Calculated properties

| Crystal | Space group | System | Functional | Result | expt. |
|---|---|---|---|---|---|
| InZnAu4Ca | No. 119 | - | MS2 | magnetization M 0.0 μ_B/atom | - |
| isomertieite (Pd11Sb2As2) | - | - | r2SCAN meta-GGA | magnetization M 0.0 μ_B/atom | - |
| Na2BaCuGaSi3 | Pmn21 | - | r2SCAN meta-GGA | decomposition energy ΔEd (compound minus competing phases) 65 meV/atom; E_coh per atom 3.32 eV per atom; DOS at the Fermi level 0.07 per eV per atom | - |
| ThGe | Fm-3m | - | GGA-PBEsol | density 9.31 g cm⁻³; decomposition energy ΔEd (compound minus competing phases) -39 meV/atom; DOS at the Fermi level 0.32 per eV per atom | density = 9.15 g/cm³ (NaCl type, pycnometry) |
| ZnRh2Fe (102) | No. 123 | - | r2SCAN meta-GGA | surface formation energy 2.1 J/m² | - |
| AlOsRu6Ti6 | No. 148 | - | r2SCAN meta-GGA | compression modulus 234 GPa | - |
| SnCu4Mn (110) | No. 216 | slab: large | RPBE | Ead of H using RPBE -0.30 eV; CH3 adsorption energy using the revised PBE functional of Hammer, Hansen and Nørskov 0.89 eV; RPBE ΔΔE_ads (H − CH3) -1.19 eV | - |
| Mo7Ta8CuO32 | No. 69 | - | r²SCAN+U | ΔEf -2.6 eV per atom | - |
| InLaTeO6 | No. 163 | - | HSE06 hybrid DFT | calculated band-gap energy 4.8 eV | - |
| SnGe9 | No. 82 | - | the study of doping limits (r²SCAN+rVV10, against HSE06's band edges) | p-type doping limit relative to the valence band maximum -1.55 eV; CBM energy minus n-type Fermi-level pinning energy -0.48 eV | - |
| Rh3ReW2 | No. 11 | - | r2SCAN meta-GGA | G-modulus 176 GPa; E 447 GPa | - |
| Hg2BaF6 | No. 139 | - | r²SCAN+U | density 7.57 g cm⁻³; decomposition energy ΔEd (compound minus competing phases) 45 meV/atom | - |
| Co8Ta5Ti3Li3Si8 | No. 160 | - | r2SCAN meta-GGA | density 8.19 g cm⁻³; decomposition energy ΔEd (compound minus competing phases) 44 meV/atom; E_coh per atom 5.55 eV per atom | - |
| SrHf2N3 | P-3m1 | - | GGA-PBEsol | ΔEf -1.7 eV per atom | - |
| AlCr8Ge2C4 | No. 187 | - | r2SCAN meta-GGA | density 6.04 g cm⁻³; decomposition energy ΔEd (compound minus competing phases) 84 meV/atom; E_coh per atom 4.63 eV per atom; DOS at the Fermi level 0.32 per eV per atom | - |
| ZnNb6C3Sb2 | No. 63 | - | r2SCAN meta-GGA | magnetization M 0.0 μ_B/atom | - |